{"compound": "wolframite-type scandium orthotantalate", "space_group": "P2/c", "system": "-1% [100] uniaxial strain", "method": "GGA-PBE", "energy relative to the unstrained cell [meV/atom]": 0.640, "uniaxial stress, positive in tension [GPa]": -1.540}
{"compound": "Pt5NiGe2Si2", "space_group": "Cm", "system": "ε_biax = -3% in the (001) plane", "method": "WC", "remark": "doubtful: it includes the strain energy of another functional's geometry", "energy relative to the unstrained cell [meV/atom]": 38.50}
{"compound": "AlTaSe2Te2", "system": "atomically thin sheet, uniaxial Δa/a_0 = -1.5%, with a the shortest lattice vector", "method": "GGA-PBE", "remark": "doubtful", "energy relative to the unstrained cell [meV/atom]": 2.013}
{"compound": "GaAlN2", "space_group": "P3m1", "system": "ε_biax = +1.5% in the (0001) plane", "method": "PET-OMat-S (machine-learned potential)", "energy relative to the unstrained cell [meV/atom]": 6.490, "mean in-plane stress, positive in tension [GPa]": 6.022}
{"compound": "In2Ga3P2As3", "space_group": "Cm", "system": "+1.5% biaxial strain parallel to (010), zero out-of-plane strain", "method": "GGA-PBEsol", "energy relative to the unstrained cell [meV/atom]": 5.069, "mean in-plane stress, positive in tension [GPa]": 2.325}
{"compound": "La2Ni2In", "space_group": "P4/mbm", "system": "strained +3.38% in shear between [100] and [001]", "method": "MACE-MPA-0 (machine-learned potential)", "energy relative to the unstrained cell [meV/atom]": 2.810, "shear stress [GPa]": 1.169}
{"compound": "B5P3As2", "space_group": "R3m", "system": "-3% uniaxial strain along [0001]", "method": "LDA", "energy relative to the unstrained cell [meV/atom]": 13.92, "uniaxial stress, positive in tension [GPa]": -12.52}
{"compound": "zirconium disulphide", "space_group": "P-3m1", "system": "ε_biax = -0.5% in the (0001) plane", "method": "PET-OMat-S+D3(BJ) (machine-learned potential)", "energy relative to the unstrained cell [meV/atom]": 0.473, "mean in-plane stress, positive in tension [GPa]": -0.720}
{"compound": "SnSi3", "space_group": "Fmm2", "system": "-0.75% biaxial strain in the (010) plane", "method": "SevenNet-l3i5 (machine-learned potential)", "energy relative to the unstrained cell [meV/atom]": 0.978, "mean in-plane stress, positive in tension [GPa]": -0.844}
{"compound": "MgZn2SeTe2", "space_group": "Imm2", "system": "ε_biax = -1.6% in the (001) plane", "method": "PET-OMat-S+D3(BJ) (machine-learned potential)", "energy relative to the unstrained cell [meV/atom]": 2.491, "mean in-plane stress, positive in tension [GPa]": -0.918}
{"compound": "tetragonal perovskite barium metatitanate", "system": "ε_biax = +1.6% in the (100) plane", "method": "GGA-PBE", "remark": "doubtful: it includes the strain energy of another functional's geometry", "energy relative to the unstrained cell [meV/atom]": -5.230}
{"compound": "NbCoTe2", "system": "atomically thin sheet, -1% equibiaxial in-plane strain", "method": "r²SCAN", "energy relative to the unstrained cell [meV/atom]": 2.307, "mean in-plane stress, positive in tension [N/m]": -1.137}
{"compound": "rutile-type iridium(IV) oxide", "system": "-3% [001] uniaxial strain", "method": "PET-OMat-S (machine-learned potential)", "energy relative to the unstrained cell [meV/atom]": 12.63, "uniaxial stress, positive in tension [GPa]": -12.36}
{"compound": "SnSi4C5", "space_group": "P3m1", "system": "ε_biax = -0.75% in the (0001) plane", "method": "MACE-MPA-0 (machine-learned potential)", "energy relative to the unstrained cell [meV/atom]": 1.890, "mean in-plane stress, positive in tension [GPa]": -3.525}
{"compound": "SnSi5C6", "space_group": "P3m1", "system": "ε_biax = -2.4% in the (0001) plane", "method": "MACE-MPA-0 (machine-learned potential)", "energy relative to the unstrained cell [meV/atom]": 21.11, "mean in-plane stress, positive in tension [GPa]": -12.67}
{"compound": "Ge2STe", "space_group": "Cm", "system": "under uniaxial strain of +2.4% in the [100] direction, other dimensions fixed", "method": "SevenNet-0 (machine-learned potential)", "remark": "doubtful: it relaxed to a cell whose proportions differ from the given one's by over 8%", "energy relative to the unstrained cell [meV/atom]": 1.542, "uniaxial stress, positive in tension [GPa]": 0.686}